Simulation summary

amorphous Ga-Zn-O with Ga:Zn = 1:1, O atom (bonded to 3 Ga at 1.85 to 2.04 Å), non-defective cell, melt-quench realization 7 / r2SCAN with semicore states (remark: such values missed their lab check; a learned potential made the glass) / ¹⁷O NMR quadrupolar coupling parameter C_Q: 3.37 MHz
gas-phase formation of AlH(CH₃)Cl and Si(CH₃)₄ from Al(CH₃)₂Cl and SiH(CH₃)₃ via ligand exchange / PW6B95-D3(BJ)//ωB97X-D3(BJ) (remark: not checked against measurements) / ΔH_rxn at 298 K: 3.8 kJ mol⁻¹
amorphous In-Zn-O with In:Zn = 2:1, O atom (bonded to 2 In and 2 Zn; 2.70 Å from the defect) at an O vacancy holding two H (charge +2; as one H on metal and a hydroxyl; the missing O was bonded to 4 In; nearest metals In at 1.9 Å, In at 2.0 Å, In at 2.4 Å, In at 2.6 Å and In at 3.3 Å) / HSE06 on r2SCAN geometries (remark: such values missed their lab check; a learned potential made the glass; includes a lasting rearrangement of the glass) / ¹⁷O NMR quadrupolar coupling parameter C_Q: 4.25 MHz
molybdenum (110) (clean starting surface, added hydrogen coverage 3.6 nm⁻²), recoil ejection of H from the surface, outward normal impulse on an outermost hydrogen atom bound to the surface via 3 molybdenum neighbors, recoil energy 3.306 eV, one trajectory in a 0.84 nm² simulation cell at 0 K / r2SCAN molecular dynamics / change in potential energy ΔU at t = 2.19 fs: 0.49 eV / change in potential energy ΔU at t = 4.71 fs: 1.47 eV / change in potential energy ΔU at t = 7.39 fs: 2.26 eV / change in potential energy ΔU at t = 11.99 fs: 2.83 eV / change in potential energy ΔU at t = 18.72 fs: 3.06 eV
amorphous Si₂N₂O with NH₂, OH and NH surface densities of 1.7, 3.4 and 3.4 nm⁻², respectively, etch step (*NH)(*O)Si(OH)2 + H2O(g) + H2O(g) → (*NH)Si(OH)3 + *OH + H2O(g) (H2O breaking the Si-O back bond, with a second H2O as the proton's relay; once the site has reacted with 1 H2O), scission of the 1.66 Å bond at the Si with starting bonds Si-O 1.62, 1.63, 1.66 Å and Si-N 1.71 Å, in-plane cell area 1.18 nm² / rev-vdW-DF2//r2SCAN+rVV10 (remark: not checked against measurements; one patch of a glass that a learned potential made; one site of one small amorphous model; the surface is metastable, as it has a lower form) / total adsorption energy of the two co-adsorbed reactants (negative for exothermic adsorption): -1.50 eV / reaction energy from separated reactants to separated products at the most favorable site found: -0.22 eV
reaction Ru(C2H5)Cp(CO)2* → Ru(C2H5)Cp(CO)* + CO* on Ru(0001) precovered with 5.0 C2H5 per nm², A = 1.59 nm² / rev-vdW-DF2 (remark: this method missed its lab check on clean surfaces' barriers; the layer rearranges into a higher form than its reference, and a lower one may exist; the search may have missed a lower arrangement of the layer; any barrier to entering the layer is left out) / E_TS − E(gas-phase reactant): -0.49 eV
BaF2 (space group Fm-3m), fluorite-type structure, in shear on (111) along [11-2], other stresses relaxed / r²SCAN / relative volume change at 1.4% shear strain: 0.0 % / relative volume change at 3.5% shear strain: 0.0 % / relative volume change at 7% shear strain: -0.1 % / relative volume change at 10.5% shear strain: -0.2 % / relative volume change at 14% shear strain: -0.2 % / relative volume change at 17.5% shear strain: -0.3 %
reaction Al(CH₃CH(CH₂)CH₃)2F* → Al(CH₃CH(CH₂)CH₃)2* + F* on Al-terminated D023-ZrAl₃(110) / RPBE//rev-vdW-DF2 (remark: this method puts whole depositions too far uphill) / reaction energy at infinite separation of the adsorbed species: 0.14 eV
wurtzite GaN (space group P63mc), Mg on Ga's site next to Mn on Ga's site, charge +1, spin 1, about Cs symmetry, nucleus: Ga with 4 N at 1.92 to 2.03 Å, 3.2 Å from the atom with the most spin, mean of 2 alike / DD-PBE0 on HSE06 geometries / nuclear quadrupole coupling constant (NQCC) of gallium-69: 24.8 MHz / net spin within the atom's Voronoi cell: 0.008 electrons
amorphous mixed oxide of indium, gallium and zinc in the atomic proportions 1:2:1, Ga atom (with a share of the trapped electrons; neighbours O at 1.86, 1.87 and 1.92 Å; nearest metal In at 2.64 Å; 1.7 Å from the defect) at an O vacancy (charge 0; the missing O was bonded to 1 In, 1 Ga and 1 Zn; nearest metals In at 1.3 Å, Ga at 1.7 Å, Zn at 3.2 Å, In at 3.4 Å and Zn at 3.5 Å) / LAK ΔSCF on r2SCAN geometries (remark: not checked against measurements; a learned potential made the glass; includes a lasting rearrangement of the glass) / gallium 2p core-level binding energy minus its mean value in the film without defects: 0.08 eV
gaseous AlC19H38N3O in the saturated vapor over solid Al2(C17H32N3)2(OMe)2(Me)2 (C17H32N3 has SMILES CCN(CC)C(=NC1CCCCC1)[N-]C1CCCCC1), molecular crystal, space group C2/c, 2 formula units per primitive cell / r2SCAN-D4//rev-vdW-DF2 (remark: the same calculation in rev-vdW-DF2 missed its lab check on differences between like compounds; melting and decomposition are ignored; this method overstates metal-organics' vapor pressures, on average over tenfold) / mol. frac. at temp. where VP is 1 Torr: 0.84
alpha-quartz SiO₂, As at the Si position next to S at the O position, charge 0, spin 1/2, about C1 symmetry, nucleus: As with 3 O at 1.75 to 1.79 Å and 1 S at 2.34 Å, part of the defect, 2.34 Å from the atom with the most spin / DD-PBE0 on HSE06 geometries (remark: the isotropic part lacks core polarization) / ⁷⁵As isotropic hfcc: 3392 MHz / axial component T of the As-75 hyperfine tensor (A∥ = a_iso + 2T): 75.1 MHz
HgI₂ sublimation as Hg₂I₄ vapor (2 formula units per gas molecule), layered P42/nmc structure, 2 f.u. per primitive cell / rev-vdW-DF2 (remark: this method missed its lab check on differences between like compounds; the volume may be wrong, to judge by measurements; this functional's sublimation energies depend on the pseudopotentials) / vibrationless sublimation energy Δ_subE at 0 K: 153.2 kJ mol⁻¹ / enthalpy of sublimation at 298 K: 148.1 kJ mol⁻¹
HfN (space group Fm3̄m), freestanding 0.65-nm-thick (111)-oriented thin film, 5-atomic-layer slab with two Hf-terminated surfaces / r²SCAN (remark: not checked against measurements; magnetic here, unlike the bulk, perhaps spuriously) / E − E_bulk per atom (0 K, μ of excess atoms set to that of metallic Hf): 0.467 eV atom⁻¹ / surface energy per nominal area at 0 K (excess atoms referenced to Hf metal): 2.13 J m-2
ferroelectric LiTaO3 (space group R3c), interstitial Ti / HSE06 (remark: a lower state may be missing; the guest may have taken a host atom's site; less sure for a partly filled d or f shell; the host's gap is unsure; this method missed its lab check) / (0/1+) level's depth below the conduction band minimum: 0.23 eV
cleavage of the W–O bond by aqueous OH⁻ in the WO₂(OH)-OWO₂OH cluster model of WO₃, 1 further explicit water, etchant at 1 mol/L, hydrolysis / r2SCAN-D4/SMD//B3LYP-D4 (remark: this method missed its lab check; includes the metal's uptake of water; the metal may hold too few waters; with so few waters the separated reactants lie too high, so the etchant seems too reactive; forms with a further bridge, which can be much lower, were left out) / Gibbs free energy of the reactant complex relative to the separated reactants at 25 °C: -135.7 kJ mol⁻¹
c-CCH(O)CHCHCH/Cu(111) / r2SCAN+rVV10//rev-vdW-DF2 (remark: the same calculation in rev-vdW-DF2 missed its lab check) / formation energy relative to H₂O(g), CH₄(g) and H₂(g): 7.91 eV
the aqueous oxidation of the Si-Si bond of SiF3-SiH3 (a cluster model of silicon) by H2O2 with HF, 3 further explicit waters, etchant at 1 mol/L, its parts already together, multistep oxidation / ωB97M-V/SMD//B3LYP-D4 (remark: this method missed its lab check) / electronic part (gas phase) of the Gibbs activation barrier at 25 °C: 26.3 kJ mol⁻¹ / continuum solvation contribution to ΔG‡ at 25 °C: -11.9 kJ mol⁻¹ / ΔZPVE term in ΔG‡ (25 °C): -1.4 kJ mol⁻¹ / thermal enthalpy correction to ΔG‡ (excluding ZPE) at 25 °C: 0.1 kJ mol⁻¹ / activation entropy term −TΔS‡ at 25 °C: 52.3 kJ mol⁻¹
trigonal YOF, Ni at the Y position / r²SCAN (remark: this charge state isn't settled) / Ni–O nearest-neighbour bond length for charge +3: 1.84 Å / displacement of Ni from the lattice site in charge state +3: 0.63 Å
hydroxylated (111)-oriented MgO slab with 13.1 bridged OH groups per nm², Br atom (no bond to the surface; accepting 3 H bonds from O) of reacted HBr (split into Br (with no bond to the surface) and H (on O)), coverage 1.09 × 10¹⁴ cm⁻² / r2SCAN ΔSCF on r2SCAN+rVV10 geometries (remark: its lab check passed, but had no case like this; other products may be lower) / Br 3d5/2 core-level binding energy (CLBE, from the surface's pre-adsorption vacuum level, aligned to one measured peak): 70.77 eV
reaction Sn(CH₃)₂(OH)-OSn(OH)₂CH₃ + H₃PO₄ (aqueous Sn–O cleavage, tin-oxo resist cluster model), 1 M etchant, 3 more waters treated explicitly, bond from the metal to the incoming group forms first / LC-ωPBE-D3(BJ)/SMD//B3LYP-D4 (remark: this method missed its lab check; rough, as its top isn't a saddle; the metal has fewer neighbors than in many solids, so may react far more easily than its film; the metal may hold too few waters; ωB97M-V's barriers on metals are below measured ones; forms with a further bridge, which can be much lower, were left out) / maximum Gibbs energy rise from the reactants or any minimum to a later transition state at 25 °C: 30.7 kJ mol⁻¹ / log10 of the per-bond transition state theory rate in s⁻¹ at 25 °C in 1 M etchant: 7.4
SiGe oxide etching by aqueous H₃PO₄ plus H₃O⁺ (cluster Si(OH)₃-OGe(OH)₃, Si-O bond broken), associative mechanism, 3 additional explicit waters, preformed etchant complex at 1 mol/L / r2SCAN-D4/SMD//B3LYP-D4 (remark: this method missed its lab check) / maximum Gibbs energy rise from the reactants or any minimum to a later transition state at 25 °C: 56.2 kJ mol⁻¹ / log10 of the per-bond transition state theory rate in s⁻¹ at 25 °C with 1 M preformed etchant complex: 3.0
surface reaction Si₃H₈* → SiH₃SiHSiH₃* + H* over Si-terminated CoSi₂(111) with a preadsorbed ethylcyclopentadienyl density of 3.4 per nm², A = 1.49 nm² / harmonic transition-state theory on rev-vdW-DF2 (remark: this method missed its lab check on clean surfaces' barriers; the layer has a lower arrangement that the search missed) / log10 of the forward rate coefficient in s⁻¹ at 200 °C: -9.3 / log10 of the forward rate coefficient in s⁻¹ at 300 °C: -5.9 / log10 of the forward rate coefficient in s⁻¹ at 400 °C: -3.5 / log₁₀ of the reaction probability per gas-surface collision at 300 °C, without blocking by the layer: -18.8
OH/H-terminated AlN(101̄0) (one OH per surface Al, one H per surface N), reaction O-H* + AlMe3 → O-AlMe2* + CH4 (first ligand exchange), simulation cell of area 0.93 nm² / transition-state theory on HSE06-D3(BJ)//r2SCAN+rVV10 (remark: r2SCAN+rVV10 missed its lab check on barriers) / log10 of the first-order rate constant in s⁻¹ for barrier crossing from the adsorbed state at 100 °C: 4.3 / log10 of the first-order rate constant in s⁻¹ for barrier crossing from the adsorbed state at 200 °C: 6.1 / log10 of the first-order rate constant in s⁻¹ for barrier crossing from the adsorbed state at 300 °C: 7.2 / log10 of the first-order rate constant in s⁻¹ for barrier crossing from the adsorbed state at 400 °C: 8.1